DFT results

At the r2SCAN level, Sr3Ta6Si4O26 (P-62m) shows a ΔEf of -3.21 eV per atom.

At the r2SCAN level, Ba₂(BO₃)Br (P3̄m1) shows a ΔEf of -2.96 eV per atom.

According to r2SCAN, SrMgAsF (P4/nmm) has a ΔEf of -2.30 eV per atom.

At the r2SCAN level, MgRh6P4 (P-6m2) shows a ΔEf of -0.81 eV per atom.